Computed values

YMnSi$_2$ (Pnma) | DFT (r2SCAN) | bulk resistivity times mean free path along the axis where the product is largest 32.4 ×10⁻¹⁶ Ω m²